crystal, symmetry, theory, volume [Å^3/atom]
NbCoPtAl, F-43m, MACE-MPA-0 (machine-learned potential), 14.7
VCr2InB4, "Pmmm, orthorhombic", MS1, 9.6
Sr4Ni3PtIn4, "Pm, monoclinic", GGA-PBEsol, 22.8
Al7N5As2, R3m, r²SCAN, 13.1